Relaxed structures from a DFT study of interstitial H in amorphous Sn-Zn oxide (Sn:Zn = 1:1)

They can include metastable forms and reference structures, such as a clean host or a free molecule. Learned potentials proposed many of the starting structures, and made any amorphous part.

A periodic cell (HO93Sn31Zn31, charge +1), relaxed in r2SCAN:
156
Lattice="12.3916 0 0 0 12.3916 0 0 0 12.3916" pbc="T T T"
Sn 3.891 8.98 0.014
O 8.957 4.631 0.109
O 2.267 5.344 0.366
O 12.244 7.075 0.424
O 3.748 10.99 0.595
H 12.293 11.138 0.566
Zn 4.246 5.447 0.65
Sn 7.878 12.121 0.738
O 8.533 10.162 0.814
O 5.771 8.954 0.864
O 7.716 1.835 0.985
Sn 12.191 2.779 0.95
O 1.732 2.135 1.14
Zn 0.838 9.118 1.07
O 0.753 11.229 1.079
O 7.364 7.006 1.208
Zn 5.911 2.632 1.311
O 10.378 2.152 1.378
O 2.642 8.618 1.644
O 4.498 1.407 1.884
O 6.383 4.428 1.945
Sn 8.199 5.274 1.855
O 10.067 6.21 1.875
O 6.392 11.608 1.93
Zn 9.816 9.645 2.084
Zn 1.63 4.887 2.152
O 4.436 6.48 2.344
O 11.714 8.981 2.317
Sn 4.477 11.771 2.264
Zn 11.732 6.891 2.603
Sn 6.106 7.843 2.635
O 8.898 12.342 2.607
O 12.324 3.893 2.667
Sn 8.88 1.976 2.776
Zn 0.794 12.125 2.761
Sn 2.848 1.977 2.967
O 3.106 3.96 3.043
O 2.694 12.265 3.014
O 1.24 6.512 3.121
O 7.774 8.904 3.135
O 8.848 3.95 3.209
Sn 2.92 7.646 3.371
Zn 5.302 4.998 3.462
O 4.598 8.735 3.633
O 6.948 1.711 3.744
Zn 7.007 12.132 3.746
O 0.962 1.569 3.81
O 10.065 10.12 3.989
O 6.598 6.453 4.074
O 10.368 1.712 4.2
O 5.061 11.344 4.173
O 12.235 11.439 4.229
Sn 11.991 9.393 4.325
Sn 12.003 2.985 4.51
O 1.647 9.026 4.505
Zn 10.276 12.137 4.471
O 11.648 7.35 4.624
O 3.818 1.777 4.778
Sn 8.321 9.585 4.883
Zn 3.068 4.375 5.025
Zn 8.785 4.179 5.106
O 3.048 6.479 5.088
O 5.035 4.122 5.163
Zn 0.889 6.258 5.199
Zn 5.024 9.687 5.225
Sn 5.811 2.281 5.33
O 7.938 11.469 5.298
Zn 3.781 12.294 5.331
O 1.101 4.211 5.412
Zn 0.879 0.252 5.453
O 10.74 4.235 5.555
O 8.655 5.983 5.841
O 6.691 8.831 5.824
Zn 10.296 6.978 5.889
O 7.602 2.999 6.066
Sn 6.909 6.847 6.086
O 2.235 11.513 6.141
O 5.533 0.462 6.314
O 0.002 1.795 6.287
O 9.511 8.785 6.269
O 12.13 9.585 6.412
Sn 1.77 9.571 6.527
O 10.642 11.887 6.53
O 3.793 9.059 6.624
O 5.281 6.17 6.935
Zn 7.02 11.736 7.04
Sn 3.402 6.91 7.094
O 1.437 7.47 7.051
Zn 1.404 3.188 7.189
O 2.887 4.904 7.434
O 9.73 2.406 7.528
Sn 10.455 10.11 7.52
Sn 10.623 4.256 7.568
Zn 4.789 4.381 7.57
O 11.027 6.248 7.616
Sn 11.112 1.026 7.688
O 5.634 2.729 7.675
Zn 4.564 1.102 7.892
O 2.736 1.924 7.923
O 8.546 10.755 8.049
Sn 7.684 2.647 8.053
O 7.448 7.288 8.09
O 6.03 10.249 8.263
O 12.267 3.642 8.44
O 8.714 4.6 8.351
O 7.397 0.693 8.486
O 2.122 9.824 8.508
Zn 9.29 6.654 8.608
Zn 0.227 6.921 8.608
Sn 4.116 9.901 8.735
O 4.185 7.753 8.865
O 9.723 8.537 8.875
Sn 7.617 9.127 8.879
O 0.218 0.805 8.981
O 3.911 12.043 9.004
O 11.503 10.464 9.225
O 10.125 0.31 9.354
Zn 2.581 4.439 9.438
Sn 2.202 0.925 9.592
O 4.533 4.899 9.588
O 1.465 5.968 9.809
O 7.277 2.94 10.043
Sn 8.28 12.083 9.988
Sn 5.397 6.69 10.105
Zn 1.052 9.701 10.084
O 12.225 8.049 10.203
O 10.04 5.89 10.337
O 1.85 2.897 10.392
O 10.018 3.042 10.437
Zn 12.081 3.228 10.387
Sn 8.597 4.456 10.475
O 6.713 8.227 10.533
Sn 10.547 9.137 10.649
O 8.505 10.077 10.555
Sn 11.658 12.211 10.618
O 4.378 9.97 10.709
O 1.298 11.672 10.665
Zn 5.683 3.774 10.753
O 6.857 5.491 10.791
Zn 4.811 11.916 11.011
O 3.378 0.879 11.323
O 6.707 12.091 11.339
Sn 1.405 6.73 11.6
O 1.931 8.72 11.644
O 9.272 0.19 11.72
O 12.04 1.516 11.671
O 4.247 7.031 11.733
O 11.322 10.591 11.824
Zn 9.545 2.099 12.015
O 9.575 7.942 11.985
Zn 2.963 2.727 12.05
O 11.94 4.374 12.117
Sn 10.586 5.999 12.296
Sn 7.633 8.625 12.301
O 4.66 3.615 12.352
Zn 2.191 12.063 12.385

A periodic cell (HO93Sn31Zn31, charge +1), relaxed in HSE06:
156
Lattice="12.3916 0 0 0 12.3916 0 0 0 12.3916" pbc="T T T"
Sn 3.901 8.969 0.022
O 8.945 4.641 0.094
O 2.257 5.386 0.378
O 12.222 7.071 0.409
H 12.291 11.128 0.545
Zn 4.232 5.458 0.649
O 3.747 10.959 0.625
Sn 7.865 12.125 0.73
O 8.512 10.16 0.804
O 5.777 8.923 0.871
O 7.709 1.831 0.998
Sn 12.181 2.786 0.956
Zn 0.855 9.121 1.098
O 0.743 11.216 1.065
O 1.716 2.178 1.157
O 7.387 7.006 1.24
Zn 5.906 2.644 1.307
O 10.377 2.159 1.381
O 2.655 8.592 1.643
Sn 8.207 5.256 1.842
O 4.481 1.422 1.883
O 10.065 6.188 1.858
O 6.376 11.628 1.911
O 6.396 4.433 1.957
Zn 9.803 9.678 2.093
Zn 1.62 4.881 2.16
O 11.714 8.983 2.33
Sn 4.473 11.797 2.258
O 4.444 6.474 2.356
Zn 11.721 6.902 2.602
Sn 6.11 7.839 2.648
O 8.888 12.341 2.584
O 12.313 3.874 2.68
Sn 8.88 1.968 2.77
Zn 0.793 12.118 2.753
Sn 2.836 1.982 2.972
O 2.689 12.283 2.987
O 3.087 3.952 3.058
O 1.242 6.517 3.12
O 8.835 3.938 3.202
O 7.758 8.921 3.152
Sn 2.925 7.632 3.37
Zn 5.328 5.011 3.483
O 4.596 8.711 3.636
Zn 7.005 12.129 3.732
O 0.963 1.567 3.823
O 6.962 1.706 3.761
O 10.067 10.118 3.997
O 6.593 6.476 4.096
O 10.371 1.705 4.182
O 5.047 11.335 4.151
O 12.234 11.424 4.218
Sn 11.991 9.386 4.333
Sn 12.001 2.972 4.516
O 1.639 9.007 4.511
Zn 10.284 12.136 4.486
O 11.645 7.351 4.625
O 3.834 1.769 4.758
Sn 8.327 9.587 4.889
Zn 3.066 4.377 5.027
Zn 8.776 4.177 5.105
O 3.039 6.479 5.091
O 5.038 4.102 5.166
Zn 0.897 6.258 5.189
Zn 5.026 9.672 5.215
Sn 5.817 2.274 5.33
O 7.933 11.461 5.285
Zn 3.784 12.294 5.314
O 1.091 4.196 5.42
Zn 0.868 0.235 5.454
O 10.732 4.204 5.566
O 8.643 5.987 5.843
O 6.705 8.836 5.824
Zn 10.295 6.972 5.895
O 7.596 2.991 6.079
Sn 6.916 6.867 6.096
O 2.237 11.493 6.119
O 5.537 0.472 6.312
O 12.373 1.778 6.29
O 9.526 8.79 6.259
O 12.139 9.591 6.41
Sn 1.778 9.563 6.524
O 10.649 11.884 6.545
O 3.792 9.051 6.624
O 5.285 6.184 6.913
Zn 7.034 11.744 7.04
Sn 3.411 6.915 7.091
O 1.456 7.478 7.066
Zn 1.381 3.17 7.192
O 2.899 4.923 7.441
O 9.729 2.398 7.549
Sn 10.455 10.106 7.518
Sn 10.618 4.245 7.568
Zn 4.802 4.395 7.567
O 11.024 6.231 7.618
Sn 11.104 1.021 7.698
O 5.639 2.735 7.691
Zn 4.554 1.109 7.884
O 2.721 1.905 7.924
O 8.548 10.739 8.024
Sn 7.683 2.643 8.056
O 7.453 7.312 8.09
O 8.727 4.592 8.35
O 6.029 10.24 8.282
O 12.253 3.643 8.442
O 7.423 0.693 8.495
O 2.141 9.821 8.499
Zn 9.293 6.658 8.612
Zn 0.226 6.92 8.613
Sn 4.122 9.893 8.743
O 4.213 7.756 8.856
O 9.723 8.544 8.876
Sn 7.626 9.14 8.885
O 0.212 0.82 8.986
O 3.913 12.041 9.006
O 11.496 10.469 9.209
O 10.13 0.305 9.366
Zn 2.59 4.466 9.448
Sn 2.201 0.931 9.596
O 4.544 4.934 9.586
O 1.444 5.971 9.839
O 7.281 2.959 10.03
Sn 8.289 12.088 9.996
Sn 5.411 6.71 10.109
Zn 1.054 9.696 10.069
O 12.216 8.073 10.202
O 10.032 5.89 10.346
O 1.873 2.893 10.385
O 10.013 3.051 10.445
Zn 12.079 3.224 10.392
Sn 8.601 4.457 10.464
O 6.735 8.24 10.546
O 8.522 10.104 10.529
Sn 10.542 9.155 10.639
O 1.293 11.676 10.641
Sn 11.668 12.219 10.608
Zn 5.686 3.803 10.742
O 4.359 9.966 10.717
O 6.873 5.509 10.761
Zn 4.822 11.916 10.971
O 3.365 0.857 11.322
O 6.711 12.1 11.328
Sn 1.389 6.744 11.612
O 9.25 0.197 11.725
O 12.034 1.511 11.679
O 4.277 7.043 11.733
O 1.94 8.709 11.651
O 11.314 10.613 11.798
Zn 9.551 2.096 12.018
O 9.569 7.955 11.965
Zn 2.97 2.698 12.06
O 11.925 4.37 12.131
O 4.66 3.622 12.342
Sn 10.578 5.996 12.29
Sn 7.635 8.603 12.321
Zn 2.204 11.997 12.358

A periodic cell (HO93Sn31Zn31, charge -1), relaxed in r2SCAN:
156
Lattice="12.3916 0 0 0 12.3916 0 0 0 12.3916" pbc="T T T"
O 4.663 3.382 0.046
O 8.963 4.637 0.039
Sn 3.751 9.145 0.053
Zn 2.147 12.248 0.065
O 2.382 5.246 0.365
O 12.329 6.978 0.375
Zn 4.426 5.364 0.645
O 3.762 11.104 0.626
Sn 7.87 12.068 0.734
O 5.709 8.839 0.753
Zn 0.68 9.619 0.843
O 8.521 10.092 0.804
O 7.724 1.796 0.978
Sn 12.214 2.649 0.99
O 0.714 11.552 1.051
O 1.78 2.076 1.186
O 10.358 2.126 1.364
Zn 5.926 2.578 1.364
O 7.51 7.097 1.371
O 2.518 8.68 1.624
Sn 8.25 5.266 1.803
O 10.168 6.122 1.812
Zn 10.035 9.842 1.884
O 6.377 11.596 1.914
O 4.529 1.363 2.033
O 6.431 4.411 1.984
Zn 1.68 4.822 2.117
O 11.791 9.034 2.248
O 4.428 6.493 2.319
Sn 4.481 11.738 2.355
Zn 11.825 6.961 2.455
Sn 6.042 7.884 2.606
O 8.91 12.295 2.573
O 12.373 3.799 2.673
Sn 8.895 1.939 2.776
Zn 0.832 12.066 2.796
Sn 2.873 1.948 3.054
O 3.121 3.928 3.104
O 1.257 6.45 3.089
O 8.877 3.926 3.172
O 7.452 9.183 3.179
O 2.748 12.216 3.225
Sn 2.873 7.664 3.305
Zn 5.325 5.03 3.466
O 4.509 8.815 3.562
Zn 7.05 12.077 3.74
O 6.989 1.67 3.759
O 1.003 1.534 3.881
O 10.058 10.061 3.882
O 6.512 6.548 4.093
O 10.389 1.662 4.189
O 5.151 11.334 4.237
Sn 11.985 9.376 4.295
O 12.219 11.421 4.268
Sn 12.031 2.937 4.517
O 11.664 7.341 4.548
O 1.633 9.007 4.494
Zn 10.249 12.097 4.529
Sn 8.335 9.587 4.845
O 3.844 1.783 4.883
O 5.104 4.122 5.146
Zn 8.801 4.175 5.071
Zn 3.114 4.387 5.065
O 3.057 6.487 5.053
Zn 0.9 6.234 5.153
Zn 5.066 9.629 5.2
O 8.081 11.501 5.297
Zn 3.801 12.266 5.346
Sn 5.852 2.271 5.354
O 1.111 4.188 5.429
Zn 0.884 0.215 5.49
O 10.757 4.194 5.51
O 8.672 6.014 5.676
Zn 10.328 6.967 5.841
O 6.733 8.87 5.891
O 7.669 2.968 6.056
Sn 6.939 6.867 6.065
O 9.556 8.79 6.211
O 2.251 11.482 6.165
O 5.601 0.436 6.342
O 0.001 1.761 6.327
O 12.141 9.545 6.403
Sn 1.782 9.532 6.509
O 3.811 9.037 6.6
O 10.667 11.842 6.571
O 5.31 6.182 6.916
O 1.465 7.443 7.049
Zn 7.102 11.752 7.043
Sn 3.43 6.904 7.066
Zn 1.44 3.152 7.182
O 2.936 4.888 7.409
O 9.794 2.351 7.542
Sn 10.721 4.208 7.512
O 11.101 6.218 7.53
Sn 10.479 10.058 7.532
O 5.673 2.723 7.618
Zn 4.86 4.405 7.614
Sn 11.138 0.953 7.759
Zn 4.579 1.104 7.877
O 2.752 1.9 7.93
O 7.58 7.261 7.991
Sn 7.739 2.66 8.053
O 8.555 10.719 8.075
O 8.841 4.575 8.218
O 6.041 10.241 8.289
O 7.47 0.714 8.53
O 12.346 3.673 8.459
O 2.14 9.829 8.479
Zn 9.394 6.601 8.591
Zn 0.269 6.822 8.643
Sn 4.122 9.916 8.742
O 4.186 7.768 8.85
O 9.737 8.498 8.842
Sn 7.59 9.055 8.855
O 3.927 12.046 8.99
O 0.218 0.819 9.053
O 11.518 10.43 9.239
O 10.173 0.227 9.431
Zn 2.577 4.436 9.435
Sn 2.2 0.903 9.6
O 4.564 4.901 9.569
O 1.573 6.013 9.875
O 7.22 3.163 9.977
Zn 1.022 9.701 10.01
Sn 8.318 11.999 9.993
O 12.25 8.02 10.127
H 7.72 5.915 10.167
O 10.402 5.748 10.251
Sn 5.133 6.733 10.312
O 1.857 2.888 10.385
O 9.966 2.97 10.412
Zn 12.077 3.175 10.391
Sn 8.709 4.521 10.389
O 6.673 8.109 10.493
Sn 10.574 9.01 10.622
O 8.451 9.976 10.551
O 4.376 10.008 10.72
O 1.311 11.665 10.672
Sn 11.677 12.111 10.777
Zn 5.676 3.857 10.895
Zn 4.814 11.946 11.032
O 3.382 0.888 11.307
O 6.73 12.081 11.325
O 9.302 0.121 11.75
O 12.042 1.485 11.676
Sn 1.627 6.819 11.679
O 3.721 7.257 11.657
O 1.769 8.941 11.675
O 5.942 5.67 11.762
O 9.531 7.785 11.864
O 11.296 10.395 11.874
Zn 9.488 2.081 12.018
Zn 2.915 2.761 12.057
O 11.978 4.216 12.149
Sn 10.725 5.879 12.248
Sn 7.633 8.543 12.266

A periodic cell (HO93Sn31Zn31, charge -1), relaxed in HSE06:
156
Lattice="12.3916 0 0 0 12.3916 0 0 0 12.3916" pbc="T T T"
O 4.67 3.384 0.022
O 8.965 4.648 0.025
Zn 2.146 12.181 0.04
Sn 3.763 9.135 0.064
O 2.392 5.279 0.389
O 12.332 6.969 0.364
Zn 4.436 5.367 0.646
O 3.763 11.075 0.653
Sn 7.859 12.076 0.725
O 5.715 8.815 0.761
O 8.504 10.096 0.791
Zn 0.691 9.59 0.869
O 7.721 1.794 0.991
Sn 12.21 2.653 0.993
O 0.729 11.516 1.06
O 1.765 2.101 1.204
O 10.361 2.131 1.37
Zn 5.924 2.591 1.352
O 7.521 7.09 1.381
O 2.535 8.646 1.622
Sn 8.258 5.256 1.784
O 10.168 6.112 1.792
Zn 9.998 9.855 1.916
O 6.37 11.613 1.903
O 4.516 1.381 2.029
O 6.444 4.422 1.981
Zn 1.677 4.816 2.13
O 4.444 6.487 2.334
O 11.772 9.032 2.26
Sn 4.484 11.768 2.346
Zn 11.819 6.967 2.455
Sn 6.053 7.876 2.615
O 8.901 12.3 2.555
O 12.365 3.78 2.684
Sn 8.895 1.936 2.769
Zn 0.846 12.066 2.795
Sn 2.867 1.952 3.063
O 3.105 3.917 3.119
O 1.26 6.455 3.092
O 8.863 3.922 3.16
O 7.475 9.158 3.184
O 2.758 12.235 3.215
Sn 2.883 7.648 3.307
Zn 5.361 5.039 3.483
O 4.516 8.784 3.568
Zn 7.048 12.086 3.732
O 7.003 1.674 3.778
O 1.007 1.532 3.894
O 10.06 10.064 3.9
O 6.524 6.562 4.106
O 10.391 1.662 4.173
O 5.14 11.326 4.215
Sn 11.987 9.371 4.298
O 12.22 11.408 4.256
Sn 12.031 2.926 4.522
O 1.628 8.99 4.498
Zn 10.259 12.1 4.535
O 11.66 7.346 4.551
Sn 8.335 9.592 4.848
O 3.861 1.78 4.871
O 5.109 4.106 5.146
Zn 8.797 4.178 5.067
Zn 3.115 4.39 5.069
Zn 0.906 6.236 5.148
O 3.048 6.487 5.059
Zn 5.059 9.618 5.194
O 8.072 11.494 5.287
Zn 3.797 12.266 5.322
Sn 5.858 2.268 5.361
O 1.104 4.173 5.435
Zn 0.872 0.197 5.493
O 10.754 4.167 5.52
O 8.66 6.013 5.697
Zn 10.324 6.966 5.846
O 6.739 8.872 5.877
O 7.665 2.967 6.069
Sn 6.943 6.883 6.073
O 2.251 11.462 6.146
O 9.556 8.796 6.204
O 5.604 0.445 6.339
O 12.373 1.744 6.329
O 12.143 9.552 6.394
Sn 1.782 9.522 6.509
O 3.804 9.027 6.599
O 10.665 11.843 6.58
O 5.309 6.196 6.892
Zn 7.111 11.763 7.043
Sn 3.434 6.91 7.064
O 1.478 7.45 7.063
Zn 1.416 3.132 7.185
O 2.943 4.906 7.417
Sn 10.717 4.204 7.511
O 11.091 6.207 7.535
Sn 10.47 10.056 7.521
O 9.794 2.349 7.562
O 5.677 2.729 7.625
Zn 4.867 4.42 7.613
Sn 11.125 0.949 7.766
Zn 4.569 1.107 7.868
O 2.735 1.878 7.929
O 7.568 7.285 7.993
Sn 7.739 2.661 8.054
O 8.549 10.712 8.059
O 8.853 4.566 8.222
O 6.03 10.224 8.3
O 7.489 0.719 8.536
O 12.335 3.68 8.456
O 2.151 9.824 8.475
Zn 9.382 6.605 8.595
Zn 0.26 6.828 8.659
O 4.202 7.77 8.845
O 9.722 8.507 8.84
Sn 4.119 9.908 8.752
Sn 7.591 9.068 8.863
O 3.926 12.042 8.993
O 0.205 0.844 9.058
O 11.504 10.439 9.205
O 10.17 0.225 9.438
Zn 2.582 4.465 9.447
Sn 2.195 0.906 9.6
O 4.574 4.933 9.565
O 1.556 6.023 9.911
O 7.235 3.177 9.964
Zn 1.017 9.695 10.007
Sn 8.319 12.005 9.997
O 12.226 8.051 10.118
H 7.735 5.908 10.158
O 10.403 5.752 10.263
Sn 5.14 6.753 10.314
O 1.879 2.883 10.378
O 9.976 2.976 10.42
Zn 12.084 3.167 10.395
Sn 8.728 4.518 10.382
O 6.686 8.118 10.505
O 8.452 10.001 10.531
Sn 10.558 9.036 10.605
O 1.3 11.668 10.64
O 4.359 10.002 10.728
Sn 11.682 12.12 10.754
Zn 5.687 3.885 10.88
Zn 4.819 11.942 10.995
O 3.363 0.86 11.304
O 6.729 12.091 11.315
O 3.729 7.27 11.646
O 9.273 0.132 11.747
O 12.037 1.471 11.691
Sn 1.643 6.824 11.704
O 1.774 8.929 11.685
O 5.944 5.688 11.751
O 9.528 7.808 11.848
O 11.283 10.428 11.825
Zn 9.505 2.074 12.02
Zn 2.928 2.717 12.066
O 11.973 4.212 12.161
Sn 10.733 5.879 12.242
Sn 7.637 8.528 12.279

A periodic cell (HO93Sn31Zn31, charge +1), relaxed in r2SCAN:
156
Lattice="12.3916 0 0 0 12.3916 0 0 0 12.3916" pbc="T T T"
O 8.97 4.635 0.111
O 2.296 5.465 0.386
O 12.217 7.233 0.376
O 3.934 10.964 0.549
Zn 4.284 5.46 0.6
Zn 12.303 9.331 0.705
O 8.528 10.155 0.808
Sn 7.927 12.124 0.761
O 5.829 8.951 0.863
O 7.752 1.845 0.985
Sn 12.2 2.821 1.006
O 1.763 2.331 1.197
O 1.185 10.683 1.161
Zn 5.937 2.649 1.295
O 7.427 7.033 1.252
O 10.381 2.21 1.412
O 2.767 8.647 1.587
H 2.185 9.472 1.551
O 4.505 1.456 1.88
O 6.382 4.453 1.922
Sn 8.214 5.271 1.858
O 10.099 6.182 1.867
O 6.435 11.639 1.952
Zn 1.678 4.895 2.147
Sn 4.517 11.825 2.239
O 4.43 6.516 2.318
Zn 9.556 9.575 2.28
O 11.436 8.902 2.4
Zn 11.736 6.861 2.637
Sn 6.114 7.848 2.635
O 8.925 12.36 2.63
O 12.326 3.961 2.709
Zn 0.994 11.639 2.722
Sn 8.892 1.996 2.803
Sn 2.838 2.02 2.982
O 2.735 12.316 3.003
O 3.164 4.013 3.08
O 1.257 6.543 3.097
O 8.832 3.968 3.239
O 7.793 8.921 3.214
Zn 5.258 4.988 3.431
Sn 2.928 7.648 3.374
O 4.604 8.738 3.641
O 6.954 1.736 3.74
Zn 7.017 12.158 3.764
O 1.013 1.657 3.881
O 6.578 6.451 4.065
O 10.025 10.214 4.123
O 10.386 1.748 4.222
O 5.058 11.366 4.159
O 12.266 11.426 4.177
Sn 11.926 9.374 4.338
O 1.624 9.054 4.446
Zn 10.355 12.188 4.442
Sn 12.03 3.021 4.54
O 11.661 7.322 4.656
O 3.836 1.811 4.778
Sn 8.29 9.623 4.992
Zn 8.79 4.166 5.141
Zn 3.084 4.385 5.065
O 3.048 6.497 5.095
O 5.072 4.145 5.183
Zn 0.903 6.268 5.22
Zn 5.023 9.72 5.217
Sn 5.822 2.295 5.336
O 7.842 11.489 5.348
Zn 3.788 12.324 5.321
Zn 0.902 0.311 5.37
O 1.11 4.251 5.45
O 10.741 4.244 5.588
O 8.628 5.972 5.87
Zn 10.294 6.929 5.899
O 6.66 8.814 5.854
O 7.628 2.956 6.084
Sn 6.877 6.828 6.073
O 2.224 11.534 6.087
O 5.504 0.493 6.331
O 0.011 1.807 6.328
O 9.516 8.741 6.281
O 12.132 9.584 6.396
Sn 1.772 9.598 6.487
O 10.673 11.898 6.527
O 3.785 9.077 6.6
O 5.259 6.169 6.941
O 1.436 7.493 7.049
Sn 3.393 6.926 7.107
Zn 6.967 11.755 7.081
Zn 1.412 3.202 7.218
O 2.886 4.916 7.45
Sn 10.458 10.114 7.494
O 9.758 2.386 7.582
Sn 10.655 4.233 7.602
Zn 4.782 4.375 7.569
O 11.024 6.231 7.629
Sn 11.148 1.003 7.725
O 5.655 2.74 7.712
Zn 4.536 1.138 7.903
O 2.722 1.933 7.963
O 8.552 10.732 7.996
Sn 7.702 2.629 8.072
O 7.371 7.264 8.117
O 6.027 10.268 8.224
O 8.735 4.582 8.361
O 7.411 0.678 8.514
O 12.304 3.668 8.485
O 2.125 9.879 8.463
Zn 9.242 6.609 8.587
Zn 0.237 6.877 8.605
Sn 4.114 9.933 8.706
O 9.677 8.488 8.829
Sn 7.608 9.136 8.846
O 4.196 7.778 8.855
O 3.906 12.069 9.022
O 0.204 0.838 9.08
O 11.48 10.44 9.207
O 10.151 0.276 9.389
Zn 2.604 4.448 9.479
Sn 2.192 0.917 9.635
O 4.566 4.902 9.575
O 1.455 5.949 9.834
Sn 5.484 6.686 10.01
Zn 1.063 9.674 10.038
Sn 8.309 12.094 10.016
O 7.326 2.911 10.07
O 12.242 8.051 10.176
O 10.081 5.873 10.326
O 1.882 2.895 10.432
Zn 12.136 3.219 10.431
O 10.077 3.024 10.479
Sn 8.646 4.432 10.483
O 6.75 8.24 10.514
O 8.518 10.092 10.52
Sn 10.515 9.09 10.554
Zn 5.722 3.784 10.737
O 6.917 5.484 10.744
O 4.508 10.002 10.651
O 1.252 11.612 10.668
Sn 11.64 12.194 10.731
Zn 4.847 11.938 11.055
O 3.316 0.797 11.389
O 6.756 12.138 11.37
O 2.136 8.67 11.454
Sn 1.416 6.801 11.596
O 4.43 7.01 11.707
O 9.357 0.168 11.753
O 12.091 1.497 11.762
O 11.303 10.448 11.816
O 9.568 7.922 11.938
Zn 9.547 2.109 12.059
Zn 3.002 2.662 12.083
O 11.976 4.422 12.158
O 4.682 3.609 12.324
Sn 10.602 6.013 12.29
Sn 7.655 8.615 12.283
Sn 4.014 8.949 12.284
Zn 2.211 11.78 12.354

A periodic cell (HO93Sn31Zn31, charge +1), relaxed in HSE06:
156
Lattice="12.3916 0 0 0 12.3916 0 0 0 12.3916" pbc="T T T"
Zn 2.175 11.719 0.017
O 8.95 4.663 0.117
O 2.355 5.548 0.345
O 12.194 7.27 0.37
Zn 4.353 5.488 0.51
O 3.945 10.945 0.532
Zn 12.107 9.332 0.745
O 8.486 10.163 0.768
Sn 7.888 12.141 0.77
O 5.856 8.917 0.908
O 7.76 1.864 1.008
Sn 12.188 2.882 1.023
O 1.158 10.498 1.147
O 1.79 2.644 1.201
Zn 5.95 2.708 1.169
O 7.489 7.038 1.346
O 10.386 2.255 1.428
H 2.144 9.372 1.448
O 2.806 8.604 1.535
O 4.534 1.537 1.873
O 6.39 4.459 1.95
Sn 8.228 5.236 1.89
O 10.105 6.147 1.863
O 6.371 11.639 1.909
Zn 1.74 4.882 2.09
Sn 4.467 11.91 2.192
O 4.46 6.519 2.308
Zn 9.402 9.691 2.402
O 2.583 0.054 2.548
O 11.285 8.909 2.466
Zn 11.74 6.853 2.638
O 8.896 12.341 2.579
Sn 6.139 7.851 2.698
Zn 1.024 11.428 2.738
Sn 8.918 1.973 2.792
O 12.308 3.963 2.751
Sn 2.813 2.072 2.925
O 1.285 6.529 3.043
O 3.196 4.044 3.143
O 8.8 3.931 3.282
Sn 2.937 7.635 3.332
Zn 5.211 4.989 3.443
O 7.754 8.983 3.361
O 4.599 8.713 3.645
O 7.023 1.691 3.742
Zn 7.016 12.1 3.662
O 1.054 1.706 3.927
O 6.562 6.424 4.093
O 4.881 11.402 4.11
O 10.397 1.727 4.21
O 9.979 10.312 4.237
O 12.292 11.374 4.185
O 1.59 9.03 4.42
Sn 11.851 9.331 4.381
Zn 10.45 12.209 4.53
O 3.858 1.725 4.642
Sn 12.03 3.027 4.557
O 11.696 7.262 4.64
Zn 3.046 4.413 5.115
O 3.042 6.516 5.087
Sn 5.794 2.24 5.179
Zn 8.708 4.066 5.203
Zn 0.943 6.276 5.195
Zn 5.04 9.733 5.177
Sn 8.299 9.65 5.201
O 5.036 4.065 5.259
O 7.573 11.451 5.296
Zn 0.904 0.317 5.355
Zn 3.802 12.351 5.438
O 1.069 4.251 5.486
O 10.686 4.192 5.61
Zn 10.31 6.741 5.836
O 8.581 5.88 5.923
O 6.634 8.765 5.884
O 2.217 11.518 6.049
Sn 6.879 6.809 6.081
O 9.701 8.588 6.137
O 7.449 2.936 6.195
O 12.367 1.775 6.34
O 5.456 0.661 6.423
O 12.179 9.569 6.39
Sn 1.806 9.581 6.454
O 3.797 9.083 6.577
O 10.69 11.867 6.583
O 5.261 6.143 6.907
Sn 3.425 6.931 7.103
O 1.481 7.502 7.081
Zn 6.903 11.767 7.073
Zn 1.393 3.175 7.24
O 2.912 4.911 7.413
Sn 10.491 10.014 7.446
Zn 4.819 4.344 7.543
O 8.496 10.416 7.464
O 9.743 2.342 7.584
Sn 10.65 4.188 7.618
O 11.006 6.178 7.644
Sn 11.148 0.972 7.767
Zn 4.564 1.251 8.047
O 2.701 1.896 7.968
Sn 7.713 2.592 8.15
O 7.336 7.272 8.141
O 6.017 10.31 8.235
O 5.676 2.848 8.345
O 8.757 4.525 8.393
O 2.155 9.908 8.437
O 7.502 0.606 8.475
O 12.294 3.636 8.478
Zn 9.22 6.594 8.588
Zn 0.214 6.884 8.609
Sn 4.123 9.936 8.725
O 4.27 7.81 8.816
O 9.662 8.479 8.812
Sn 7.608 9.176 8.795
O 0.202 0.849 9.124
O 11.454 10.44 9.144
O 3.909 12.093 9.078
O 10.156 0.294 9.445
Zn 2.621 4.53 9.483
O 4.527 5.035 9.558
Sn 2.186 0.918 9.668
O 1.355 5.925 9.874
Sn 5.576 6.715 9.957
Zn 1.085 9.686 10.02
Sn 8.291 12.28 10.134
O 7.552 2.746 10.202
O 12.234 8.107 10.177
O 8.556 10.292 10.255
O 1.905 2.922 10.404
O 10.07 5.895 10.352
O 10.204 3.065 10.547
Zn 12.215 3.283 10.455
Zn 5.734 3.699 10.469
Sn 8.709 4.403 10.498
O 6.879 8.253 10.525
Sn 10.498 9.152 10.498
O 6.95 5.392 10.559
O 4.577 9.982 10.652
O 1.233 11.603 10.693
Sn 11.653 12.241 10.774
Zn 4.805 11.927 11.082
O 3.258 0.801 11.431
O 2.236 8.624 11.364
O 6.724 12.225 11.415
Sn 1.395 6.842 11.598
O 4.61 7.047 11.691
O 9.348 0.224 11.825
O 11.242 10.496 11.784
O 12.172 1.473 11.862
O 9.569 7.987 11.903
Zn 3.042 2.699 12.05
Zn 9.524 2.165 12.093
O 4.761 3.623 12.178
O 11.987 4.487 12.207
Sn 10.59 6.047 12.294
Sn 4.065 8.929 12.278
Sn 7.651 8.553 12.351
